Ti3S2O4 (space group C2/m, no. 12) by HSE06+D3(BJ) (remark: doubtful: the cell and its end members may not have kept one structure) -> alloy formation enthalpy from the P-3m1 parent compounds TiS2 and TiO2 30.98 meV/atom
Ti3SO5 (space group P31m, no. 157) by HSE06+D3(BJ) (remark: doubtful: the cell and its end members may not have kept one structure) -> alloy formation enthalpy from the P-3m1 parent compounds TiS2 and TiO2 29.15 meV/atom